Computed values

We ran PBEsol on CuV2O6 (P-1) (+1.5% biaxial strain in the (010) plane) (remark: doubtful) and found that its average in-plane stress (tensile positive) is 2.799 GPa.
When LuCaBaAsO6 (P4_2/mmc) (+2% biaxial strain in the (001) plane) is calculated with PBE, the average in-plane stress (tensile positive) is 5.704 GPa.
When ordered NiGe0.5Si0.5 (Pmn2_1) (+1.5% biaxial strain in the (001) plane) is calculated with PBE, the average in-plane stress (tensile positive) is 3.079 GPa.
We ran PBEsol on ordered Hf0.5Ti0.5O2 (Pmn2_1) (-3.6% biaxial strain in the (010) plane) and found that its average in-plane stress (tensile positive) is -5.283 GPa.
We ran PBEsol on ordered Si0.5Ge0.5 (P3m1) (+3% biaxial strain in the (11-20) plane) and found that its average in-plane stress (tensile positive) is 5.033 GPa.
We ran PBE on ZrHfGe2O8 (I-4) (-1.5% biaxial strain in the (001) plane) and found that its average in-plane stress (tensile positive) is -7.127 GPa.
We ran PBE on Zn4Cd3MgO8 (P3m1) (+2.25% biaxial strain in the (0001) plane, other dimensions held) and found that its average in-plane stress (tensile positive) is 4.639 GPa.
We ran PBE on Sn2CuPt (Pnnm) (-3% biaxial strain in the (001) plane) (remark: doubtful) and found that its average in-plane stress (tensile positive) is -5.021 GPa.
When beta-GaS (P6_3/mmc) (+2% biaxial strain in the (0001) plane) is calculated with PBE+D3(BJ), the average in-plane stress (tensile positive) is 2.465 GPa.
We ran PBEsol on CuLaSrO4 (Cmmm) (-2.4% biaxial strain in the (001) plane, other dimensions held) (remark: doubtful) and found that its average in-plane stress (tensile positive) is -9.228 GPa.
We ran optB88-vdW on ordered HfS0.25Se1.75 (P3m1) (-1% biaxial strain in the (0001) plane) and found that its average in-plane stress (tensile positive) is -1.430 GPa.
We ran LDA on Zn3Hg2SeTe4 (Imm2) (+1.5% biaxial strain in the (001) plane) and found that its average in-plane stress (tensile positive) is 0.820 GPa.